First-principles data

When the initial uptake of MoCl5 after the inhibitor acetylacetone (enol) (100 Pa; a layer with a one-molecule gap in each cell wherever it stays) on bare Mo(110) versus methylated amorphous SiO₂ (SiOCH model) with 2.8 Si-CH₃ per nm² and 1.4 OH per nm² (precursor partial pressure 10 Pa) is calculated with transition-state theory on rev-vdW-DF2//r²SCAN+rVV10 (no better than guessing on published processes) (remark: this method missed its lab check on sticking probabilities; first steps on ideal surfaces, not a film's selectivity; one patch of a glass that a learned potential made; the limits are for a further step that takes 1 s or no time; the slab may have a lower form; this approach missed its lab check on selectivity; uptake on Mo(110) may be too high), the lower limit of log_10[R_uptake(Mo(110))/R_uptake(SiOCH)] at 550 °C is 1.3 and the upper limit of the common logarithm of the uptake rate on Mo(110) divided by that on SiOCH, 550 °C is 4.4.